Computed values

binary-encounter-Bethe (BEB) theory on G0W0 levels//ωB97X-D3(BJ) run on gaseous SnF2Cl, name: chlorodifluorotin (remark: not checked against measurements) finished: total electron-impact ionization cross section at 100 eV = 8.76 Å², total electron-impact ionization cross section at 200 eV = 7.28 Å², total electron-impact ionization cross section at 500 eV = 4.46 Å², total electron-impact ionization cross section at 1000 eV = 2.75 Å²
binary-encounter-Bethe (BEB) theory on G0W0 levels//ωB97X-D3(BJ) run on gaseous SnH2Me2, name: dihydridodimethyltin (remark: not checked against measurements) finished: total electron-impact ionization cross section at 100 eV = 10.8 Å², total electron-impact ionization cross section at 200 eV = 8.17 Å², total electron-impact ionization cross section at 500 eV = 4.60 Å², total electron-impact ionization cross section at 1000 eV = 2.74 Å²
binary-encounter-Bethe (BEB) theory on G0W0 levels//ωB97X-D3(BJ) run on gaseous ZnCl2(py), name: dichloro(pyridine)zinc (remark: not checked against measurements) finished: total electron-impact ionization cross section at 100 eV = 21.5 Å², total electron-impact ionization cross section at 200 eV = 17.6 Å², total electron-impact ionization cross section at 500 eV = 10.7 Å², total electron-impact ionization cross section at 1000 eV = 6.67 Å²
binary-encounter-Bethe (BEB) theory on G0W0 levels//ωB97X-D3(BJ) run on gaseous AlH2(OiPr), name: dihydrido(isopropoxo)aluminium (remark: not checked against measurements) finished: total electron-impact ionization cross section at 100 eV = 13.7 Å², total electron-impact ionization cross section at 200 eV = 10.8 Å², total electron-impact ionization cross section at 500 eV = 6.29 Å², total electron-impact ionization cross section at 1000 eV = 3.80 Å²
binary-encounter-Bethe (BEB) theory on G0W0 levels//ωB97X-D3(BJ) run on gaseous SnBr4, name: tin tetrabromide (remark: not checked against measurements) finished: total electron-impact ionization cross section at 100 eV = 18.5 Å², total electron-impact ionization cross section at 200 eV = 13.7 Å², total electron-impact ionization cross section at 500 eV = 7.58 Å², total electron-impact ionization cross section at 1000 eV = 4.48 Å²
binary-encounter-Bethe (BEB) theory on G0W0 levels//ωB97X-D3(BJ) run on gaseous GeF(NH2)3, name: triaminofluorogermane (remark: not checked against measurements) finished: total electron-impact ionization cross section at 100 eV = 12.1 Å², total electron-impact ionization cross section at 200 eV = 9.99 Å², total electron-impact ionization cross section at 500 eV = 6.04 Å², total electron-impact ionization cross section at 1000 eV = 3.71 Å²
binary-encounter-Bethe (BEB) theory on G0W0 levels//ωB97X-D3(BJ) run on gaseous CHF2, name: difluoromethyl radical (remark: not checked against measurements) finished: total electron-impact ionization cross section at 100 eV = 4.45 Å², total electron-impact ionization cross section at 200 eV = 4.04 Å², total electron-impact ionization cross section at 500 eV = 2.65 Å², total electron-impact ionization cross section at 1000 eV = 1.68 Å²
binary-encounter-Bethe (BEB) theory on G0W0 levels//ωB97X-D3(BJ) run on gaseous Si(tBu)Cl3, name: (tert-butyl)trichlorosilane (remark: not checked against measurements) finished: total electron-impact ionization cross section at 100 eV = 23.3 Å², total electron-impact ionization cross section at 200 eV = 18.1 Å², total electron-impact ionization cross section at 500 eV = 10.4 Å², total electron-impact ionization cross section at 1000 eV = 6.23 Å²
binary-encounter-Bethe (BEB) theory on G0W0 levels//ωB97X-D3(BJ) run on gaseous TiCl2(OMe)2, name: dichlorodimethoxotitanium (remark: not checked against measurements) finished: total electron-impact ionization cross section at 100 eV = 19.4 Å², total electron-impact ionization cross section at 200 eV = 15.6 Å², total electron-impact ionization cross section at 500 eV = 9.30 Å², total electron-impact ionization cross section at 1000 eV = 5.67 Å²
binary-encounter-Bethe (BEB) theory on G0W0 levels//ωB97X-D3(BJ) run on gaseous RuOCl2, name: dichlorooxoruthenium (remark: not checked against measurements; a ground state's spin is unsure) finished: total electron-impact ionization cross section at 100 eV = 12.9 Å², total electron-impact ionization cross section at 200 eV = 10.4 Å², total electron-impact ionization cross section at 500 eV = 6.22 Å², total electron-impact ionization cross section at 1000 eV = 3.79 Å²
binary-encounter-Bethe (BEB) theory on G0W0 levels//ωB97X-D3(BJ) run on gaseous HfOF2, name: difluorooxohafnium (remark: not checked against measurements) finished: total electron-impact ionization cross section at 100 eV = 8.34 Å², total electron-impact ionization cross section at 200 eV = 7.34 Å², total electron-impact ionization cross section at 500 eV = 4.70 Å², total electron-impact ionization cross section at 1000 eV = 2.95 Å²
binary-encounter-Bethe (BEB) theory on G0W0 levels//ωB97X-D3(BJ) run on gaseous [ZnCl2]2, name: zinc dichloride dimer (remark: not checked against measurements) finished: total electron-impact ionization cross section at 100 eV = 17.6 Å², total electron-impact ionization cross section at 200 eV = 14.6 Å², total electron-impact ionization cross section at 500 eV = 9.23 Å², total electron-impact ionization cross section at 1000 eV = 5.85 Å²
binary-encounter-Bethe (BEB) theory on G0W0 levels//ωB97X-D3(BJ) run on gaseous PClBr2, name: dibromochlorophosphine (remark: not checked against measurements) finished: total electron-impact ionization cross section at 100 eV = 14.3 Å², total electron-impact ionization cross section at 200 eV = 10.6 Å², total electron-impact ionization cross section at 500 eV = 5.94 Å², total electron-impact ionization cross section at 1000 eV = 3.53 Å²
binary-encounter-Bethe (BEB) theory on G0W0 levels//ωB97X-D3(BJ) run on gaseous SiCl2, name: silicon dichloride (remark: not checked against measurements) finished: total electron-impact ionization cross section at 100 eV = 9.58 Å², total electron-impact ionization cross section at 200 eV = 7.20 Å², total electron-impact ionization cross section at 500 eV = 4.04 Å², total electron-impact ionization cross section at 1000 eV = 2.40 Å²
binary-encounter-Bethe (BEB) theory on G0W0 levels//ωB97X-D3(BJ) run on gaseous Si(tBu)F3, name: (tert-butyl)trifluorosilane (remark: not checked against measurements) finished: total electron-impact ionization cross section at 100 eV = 16.3 Å², total electron-impact ionization cross section at 200 eV = 13.7 Å², total electron-impact ionization cross section at 500 eV = 8.43 Å², total electron-impact ionization cross section at 1000 eV = 5.21 Å²
binary-encounter-Bethe (BEB) theory on G0W0 levels//ωB97X-D3(BJ) run on gaseous SbCl3(OH2), name: aquatrichloroantimony (remark: not checked against measurements) finished: total electron-impact ionization cross section at 100 eV = 16.3 Å², total electron-impact ionization cross section at 200 eV = 12.6 Å², total electron-impact ionization cross section at 500 eV = 7.21 Å², total electron-impact ionization cross section at 1000 eV = 4.32 Å²
binary-encounter-Bethe (BEB) theory on G0W0 levels//ωB97X-D3(BJ) run on gaseous GeCl(NH2), name: amidochlorogermanium (remark: not checked against measurements) finished: total electron-impact ionization cross section at 100 eV = 9.49 Å², total electron-impact ionization cross section at 200 eV = 7.22 Å², total electron-impact ionization cross section at 500 eV = 4.10 Å², total electron-impact ionization cross section at 1000 eV = 2.45 Å²
binary-encounter-Bethe (BEB) theory on G0W0 levels//ωB97X-D3(BJ) run on gaseous TiCl2Br2, name: dibromodichlorotitanium (remark: not checked against measurements) finished: total electron-impact ionization cross section at 100 eV = 17.3 Å², total electron-impact ionization cross section at 200 eV = 13.3 Å², total electron-impact ionization cross section at 500 eV = 7.61 Å², total electron-impact ionization cross section at 1000 eV = 4.56 Å²
binary-encounter-Bethe (BEB) theory on G0W0 levels//ωB97X-D3(BJ) run on gaseous Me2SO2, name: dimethyl sulfone (remark: not checked against measurements) finished: total electron-impact ionization cross section at 100 eV = 11.7 Å², total electron-impact ionization cross section at 200 eV = 9.69 Å², total electron-impact ionization cross section at 500 eV = 5.85 Å², total electron-impact ionization cross section at 1000 eV = 3.59 Å²
binary-encounter-Bethe (BEB) theory on G0W0 levels//ωB97X-D3(BJ) run on gaseous TaCl4(OAc), name: (acetato)tetrachlorotantalum (remark: not checked against measurements) finished: total electron-impact ionization cross section at 100 eV = 24.4 Å², total electron-impact ionization cross section at 200 eV = 19.5 Å², total electron-impact ionization cross section at 500 eV = 11.5 Å², total electron-impact ionization cross section at 1000 eV = 6.96 Å²
binary-encounter-Bethe (BEB) theory on G0W0 levels//ωB97X-D3(BJ) run on gaseous SiMe3(CH2tBu), name: trimethyl(neopentyl)silane (remark: not checked against measurements) finished: total electron-impact ionization cross section at 100 eV = 27.0 Å², total electron-impact ionization cross section at 200 eV = 21.0 Å², total electron-impact ionization cross section at 500 eV = 12.1 Å², total electron-impact ionization cross section at 1000 eV = 7.26 Å²
binary-encounter-Bethe (BEB) theory on G0W0 levels//ωB97X-D3(BJ) run on gaseous ClO, name: chlorine monoxide (remark: not checked against measurements) finished: total electron-impact ionization cross section at 100 eV = 4.61 Å², total electron-impact ionization cross section at 200 eV = 3.82 Å², total electron-impact ionization cross section at 500 eV = 2.31 Å², total electron-impact ionization cross section at 1000 eV = 1.42 Å²
binary-encounter-Bethe (BEB) theory on G0W0 levels//ωB97X-D3(BJ) run on gaseous CoH2, name: cobalt dihydride (remark: not checked against measurements) finished: total electron-impact ionization cross section at 100 eV = 4.69 Å², total electron-impact ionization cross section at 200 eV = 3.98 Å², total electron-impact ionization cross section at 500 eV = 2.59 Å², total electron-impact ionization cross section at 1000 eV = 1.67 Å²
binary-encounter-Bethe (BEB) theory on G0W0 levels//ωB97X-D3(BJ) run on gaseous RuO3, name: ruthenium trioxide (remark: not checked against measurements) finished: total electron-impact ionization cross section at 100 eV = 8.84 Å², total electron-impact ionization cross section at 200 eV = 7.71 Å², total electron-impact ionization cross section at 500 eV = 4.90 Å², total electron-impact ionization cross section at 1000 eV = 3.07 Å²